[r2SCAN+rVV10] bare TiN(100), etch step *NH + HBr(g) → Br (on 1 Ti) + *NH-H (HBr splitting its H-Br bond; once the site has reacted with 1 HBr), 1.16 nm² cell: atomic charge of the reacting Ti atom at the transition state from Bader analysis = 1.84 e, atomic charge of the reacting N atom at the transition state from Bader analysis = -1.66 e, atomic charge of the reacting Br atom at the transition state from Bader analysis = -0.39 e, atomic charge of the reacting H atom at the transition state from Bader analysis = 0.25 e
[r2SCAN+rVV10] (101) facet of anatase TiO2, fluorinated with 10.3 F per nm², ligand transfer F* + SiCl4 → Cl* + SiFCl3, which hands Cl to a top Ti atom (originally bonded to 4 O and 2 F), surface area of 1.16 nm² per cell: atomic charge of the reacting Ti atom at the transition state from Bader analysis = 2.37 e, atomic charge of the reacting F atom at the transition state from Bader analysis = -0.83 e, atomic charge of the reacting Si atom at the transition state from Bader analysis = 3.05 e, atomic charge of the reacting Cl atom at the transition state from Bader analysis = -0.60 e
[r2SCAN+rVV10] bare C54-TiSi2(001), reaction HfCp2Cl2 → Hf(C5H5)2Cl* + Cl* (HfCp2Cl2 = dichlorobis(cyclopentadienyl)hafnium), 1.57 nm² cell (remark: the slab has a lower form): atoms-in-molecules (AIM) charge of the reacting Ti atom at the transition state = 1.38 e, atoms-in-molecules (AIM) charge of the reacting Hf atom at the transition state = 2.07 e, atoms-in-molecules (AIM) charge of the reacting Cl atom at the transition state = -0.71 e